Computed values

gas-phase reaction SiF2(CH3)2 → SiF2CH2 + CH4 by r2SCAN-D4//PBE0-D3(BJ) (remark: not checked against measurements) → ΔH_rxn at 298 K 283.9 kJ mol⁻¹
Al₂O₃/SiO₂ gate stack on Si(001), O atom (bonded to 2 Si at 1.61 to 1.65 Å with an angle of 138°; 3.4 Å from the defect's centre; 0.8 Å into the amorphous SiO2 from the Si/SiO2 interface at the channel's lower face) at a Si dangling bond (backed by three Si) (charge 0; spin moment 1 μB; 0.7 Å into the Si from the Si/SiO2 interface at the channel's lower face) in a stack by HSE06 ΔSCF (remark: atoms' shifts narrowly missed their lab check; one small model of the interface; the mean of any spin-split line) → ΔE_B(O 1s) relative to the average inside the defect-free amorphous SiO₂ on the upper channel surface -1.07 eV
a-WO₃ with 4.1 OH/nm² (W native oxide model), reaction O-H* + HfCl4 → O-HfCl3* + HCl at a full inhibitor layer of (dimethylamino)trimethylsilane (bound by SiMe3(NMe2) + H* → SiC3H9* + C2H7N; 2.7 per nm²), less one molecule per cell,, 1.46 nm² slab cell, gas phase at 10 Pa by transition-state theory on r2SCAN+rVV10 (remark: not checked against measurements; from a constrained structure, not a true saddle; one patch of a glass that a learned potential made; with estimated vibrations) → activation energy of the reaction from the adsorbed state, from the local Arrhenius slope at 250 °C 1.64 eV, log10 of the first-order pre-exponential factor for reaction of the adsorbed species in s⁻¹ at 250 °C 13.0, lg(k/s⁻¹) for the reaction starting from the adsorbed state, 250 °C -2.9, base-10 logarithm of the reactive sticking coefficient, 250 °C -10.0
isolated system of one neutral nitrogen atom and one neutral tantalum atom, projectile: N, target: Ta at rest, energy: lab frame, scattering: classical, potential: repulsive part, state: lowest found by scalar-relativistic r2SCAN (remark: not checked against measurements) → cross-section for nuclear stopping at an energy of 108 eV 37.7 eV Å², cross-section for nuclear stopping at an energy of 323 eV 70.9 eV Å², cross-section for nuclear stopping at an energy of 1077 eV 122 eV Å², cross-section for nuclear stopping at an energy of 3232 eV 175 eV Å²
aqueous [Co(C2H3O2)(OH)(H2O)4], octahedral, quartet, ligand bound by 1 carboxyl O; ligand, in any protonation state: acetate by ωB97M-V/SMD//B3LYP-D4 with 12 explicit outer waters → combined IAO charge of all outer-sphere H2O molecules -0.04 e
(0001) surface of 4H-polytype SiC after F displaces 1.0 OH per nm² from an adlayer of one OH on each top Si, 0.98 nm^2 surface supercell by r2SCAN+rVV10 (remark: on the hexagonally stacked one of this polytype's two terraces; the starting surface has a lower form; this method missed its lab check on level shifts) → change in vacuum level on surface modification, aligned to the potential in the slab interior 0.11 eV
hydroxylated h-La₂O₃(0001) with 10.0 OH nm⁻², (dimethylamino)trimethylsilane adsorbed, simulation cell cross-section 1.20 nm² by ωB97M-V//r2SCAN+rVV10 (remark: not checked against measurements; the slab has a lower form; the surface has many forms, and lower ones may exist) → molecular ΔE_ads (negative for binding) -0.79 eV
monoclinic ZrO₂ (P21/c) with uncompensated O vacancies on 3.12% of O sites, Zr₃₂O₆₂ periodic cell, no epitaxial constraint, relaxed lattice by PBEsol (remark: not checked against measurements) → minimum pseudocubic lattice parameter 5.123 Å, intermediate pseudocubic lattice constant 5.211 Å, largest of the three pseudocubic cell lengths 5.283 Å
gas-phase reaction MoO2Br2 + SiH4 → MoO2HBr + SiH3Br by transition-state theory on ωB97M-V//PBE0-D3(BJ) (remark: not checked against measurements) → decadic logarithm of the rate per molecule (s⁻¹) at T = 200 °C with 100 Pa of the co-reactant -9.4, decadic logarithm of the rate per molecule (s⁻¹) at T = 300 °C with 100 Pa of the co-reactant -7.3, decadic logarithm of the rate per molecule (s⁻¹) at T = 400 °C with 100 Pa of the co-reactant -5.8
platinum (Pt) (space group Fm3̄m), interstitial chlorine (Clᵢ), Cl absorbed from Cl₂ gas into its preferred site, coordinated to 4 Pt by PBEsol on rescaled r2SCAN geometries (remark: not checked against measurements; run without spin, though r2SCAN would give the crystal moments; the small cell strains the interstitial, raising its energy) → E_sol (no ZPE) 5.43 eV, solution energy including r2SCAN zero-point energy 5.49 eV
Si(100) 2×1 with each dimer OH-capped on one atom and H-capped on the other, the OH-capped atoms all on the same side of the row, etch step (*Si)2(*SiH)Si(OH) + HF(g) + H2O(g) → (*Si)(*SiH)SiF(OH) + *SiH + H2O(g) (HF breaking the Si-Si back bond, with H2O as the proton's relay), 1.18 nm^2 surface supercell by r2SCAN+rVV10 → new Si–F bond length in the product 1.62 Å, new Si–H bond length in the product 1.49 Å
one absorbed water molecule (undissociated or split into a hydroxyl pair) in an amorphous oxide with cation ratio In:Ga:Zn = 5:1:3, at a site beside a void where it rests at charge 0 as two hydroxyls, with O bonded to In at 2.11 Å, Zn at 2.12 Å, In at 2.28 Å, and O bonded to Zn at 2.13 Å, In at 2.28 Å, Zn at 2.37 Å, Zn at 2.50 Å by HSE06 (relaxed in HSE06) (remark: a learned potential made the glass; not checked against measurements, and a related check on crystals missed; one site in one model) → energy of the dissociated state (two OH groups) relative to the molecular state -0.88 eV